Calculated properties

Calculations on a single Cu adatom on Pt(111) under 3% of biaxial tension with r2SCAN+rVV10 (remark: not checked against measurements; the slab's magnetism may be an artefact) yield a hopping diffusion barrier in the easiest direction of 0.207 eV.